Computed values

Crystal, Symmetry, Case, Functional, Remark, Result
Cd3ZnS3Te, "Pm, no. 6", -0.5% biaxial strain in the (010) plane, MACE-MPA-0+D3(BJ) (machine-learned potential), -, E_strain 0.275 meV atom⁻¹; mean in-plane stress (negative in compression) -0.342 GPa
RbInMo2O8, "P-3m1, no. 164", -, DFT (PBEsol), without LO-TO splitting, highest optical phonon frequency at Γ 967 1/cm